Computed values

When NbAl3 in I4/mmm (D022 structure, [001] tensile loading, all other stress components relaxed to zero) is calculated with r²SCAN (remark: past the first instability in r2SCAN), the shortest Nb-Al distance (among the unstrained crystal's neighbours, at the highest stress) is 2.67 Å, the longest Nb-Al distance (among the unstrained crystal's neighbours, at the highest stress) is 3.28 Å, the shortest Al-Al distance (among the unstrained crystal's neighbours, at the highest stress) is 2.67 Å and the longest Al-Al distance (among the unstrained crystal's neighbours, at the highest stress) is 3.28 Å.